AlGaIn2Sb4 (Pm, no. 6) / PBEsol / length of lattice vector a 6.325 Å / lattice parameter b 4.471 Å / cell length c 8.955 Å / crystal density 5.333 g cm⁻³ / average nearest-neighbour interatomic distance 2.694 Å / conventional unit cell angle β 90.04 °
AlGaAsSb (P3m1, no. 156), (0001)-plane biaxial strain: -2% / LDA / length of lattice vector a 4.034 Å / cell length c 6.851 Å / crystal density 5.047 g cm⁻³ / average nearest-neighbour interatomic distance 2.463 Å / minimum distance from Ga to its nearest neighbors 2.429 Å / maximum distance from Ga to its first-shell neighbors 2.539 Å
Mo3WSe6Te2 (P3m1, no. 156) / rev-vdW-DF2 / length of lattice vector a 3.359 Å / cell length c 26.60 Å / crystal density 7.673 g cm⁻³ / average nearest-neighbour interatomic distance 2.576 Å / minimum distance from Se to its nearest neighbors 2.541 Å / maximum distance from Se to its first-shell neighbors 2.558 Å
Ti2NF2Cl (Pmmm), -2% uniaxial strain along [010] / PBEsol / length of lattice vector a 3.035 Å / lattice parameter b 3.817 Å / cell length c 6.728 Å / crystal density 3.903 g cm⁻³ / average nearest-neighbour interatomic distance 2.046 Å / minimum distance from F to its nearest neighbors 1.928 Å
SrNb2O6 (P4/mmm), +2.25% biaxial strain in the (001) plane / PBEsol / length of lattice vector a 4.013 Å / cell length c 7.866 Å / crystal density 4.843 g cm⁻³ / average nearest-neighbour interatomic distance 2.058 Å / minimum distance from Sr to its nearest neighbors 2.714 Å / maximum distance from Sr to its first-shell neighbors 2.837 Å [measured: unstrained SrNb2O6 (monoclinic, P21/c): density 5.11 g/cm³ (298 K)]
copper indium telluride (R3m, no. 160), (0001)-plane biaxial strain: +1.6% / PBEsol / length of lattice vector a 4.416 Å / cell length c 21.29 Å / crystal density 6.008 g cm⁻³ / average nearest-neighbour interatomic distance 2.632 Å / minimum distance from Te to its nearest neighbors 2.585 Å / maximum distance from Te to its first-shell neighbors 2.868 Å [measured: unstrained CuInTe2 (chalcopyrite, I-42d): density 6.1 g/cm³]
Al2LuLaO6 (I-42m, no. 121), under 1.5 GPa / PBE / length of lattice vector a 5.290 Å / cell length c 7.565 Å / crystal density 7.277 g cm⁻³ / average nearest-neighbour interatomic distance 2.002 Å / minimum distance from O to its nearest neighbors 1.891 Å / maximum distance from O to its first-shell neighbors 1.918 Å
SnPbSeTe (P4/mmm, no. 123) / LDA / length of lattice vector a 4.354 Å / cell length c 6.128 Å / crystal density 7.611 g cm⁻³ / average nearest-neighbour interatomic distance 3.064 Å / minimum distance from Te to its nearest neighbors 3.064 Å / maximum distance from Te to its first-shell neighbors 3.079 Å